Computed values

r2SCANh run on Sr3W2O9 in C2 finished: ΔEf = -2.9 eV atom⁻¹
HSE06 run on ZrSnO4 in Cmmm, no. 65 finished: calculated band gap Eg = 3.9 eV
HSE06 run on Ba4Bi2O in I4mm, no. 107 finished: calculated direct band gap = 1.07 eV
r2SCAN+rVV10 run on NiNb8PTe8 in P422, no. 89 finished: surface energy for the energetically favored orientation and termination = 0.10 J m-2, WF of the most easily formed facet in its most stable termination = 4.75 eV
PBEsol run on CaBC5 in Amm2, no. 38 finished: K0 = 152 GPa
r2SCAN run on KBiP2S6 in R3, no. 146 finished: ΔEf = -0.6 eV atom⁻¹
r2SCAN+rVV10 run on AlGeAs in Imm2 finished: ΔEf = -0.3 eV atom⁻¹
r2SCAN run on LaCo3O6 in Cmcm finished: ΔEf = -2.0 eV atom⁻¹
r2SCAN run on CuBe2AlS4 in I-4 finished: density = 3.02 g cm⁻³, E_compound − E_competing phases = 17 meV/atom, crystal binding energy relative to isolated atoms = 4.44 eV atom⁻¹
r2SCAN run on Re2IrAl3Ge2 in P4mm finished: K0 = 210 GPa
r2SCAN with the gap of HSE06, with independent particles run on Si5Se6S4 in I-4, gap: HSE06, wavelength: 193, period: 100, width: 30, height: 150 finished: film RI at 193 nm = 2.34, film extinction coefficient at 193 nm = 1.28
optB86b-vdW run on TaWSe in P4/nmm finished: ΔEf = -0.3 eV atom⁻¹
HSE06 run on KN3H in P1, no. 1 finished: static dielectric constant = 5
r2SCAN run on Mo6OsGe in Pm-3, no. 200 finished: ΔEf = 0.0 eV atom⁻¹
r2SCAN run on NdZn2Al2 in I4/mmm, no. 139 finished: logarithmic moment ω_log of the Eliashberg spectral function at the r2SCAN level = 16.6 meV, λ⟨ω²⟩ (r2SCAN) = 116 meV²
r2SCAN run on CuB4As3S2 in I-4m2, no. 119 finished: atomic volume = 14 A^3/atom